Calculated properties

* BaGaAl in P4/nmm, (100) surface, 11.1 Å film: N12-SX (remark: doubtful) E_vac − E_F 2.5 eV
* Ta3Ru2Al in P4/mmm, neutral Ru vacancy, 24-atom cell: HSEsol density of electronic states g(E) within roughly 0.4 eV on either side of the Fermi level 0.519 states/eV per atom
* ZrGaSe in P4/nmm, (100) surface, 9.1 Å film: HSE06 hybrid DFT (remark: doubtful: it includes the strain energy of another functional's geometry) surface energy γ 1.5 J/m^2
* CdI2-type silicon disulfide, Rh_Si, 1 in every 9 substituted: DFT (PBEsol) (remark: doubtful: it includes the strain energy of another functional's geometry) ΔE_sub 0.4 eV
* LiNbO3-type zinc metastannate in R3c, Au_Sn, 1 in every 8 substituted: DD-r²SCANH (remark: doubtful: the run may have ended in a false, metastable or unconverged electronic or spin state) theoretical max. energy gap near E_F 1.964 eV, theoretical occupied-unoccupied gap 0.000 eV [lab value: undoped ZnSnO3 (R3c): band gap = 3.4 eV]
* PtOF2, isolated sheet: r2SCAN meta-GGA ionization potential (IP) 9.3 eV
* 1T-SnSSe: DFT-LDA (remark: doubtful: it includes the strain energy of another functional's geometry) enthalpy of formation -0.4 eV per atom
* CaSn2Te3 in P-3m1: TASK theoretical band-gap energy 1.3 eV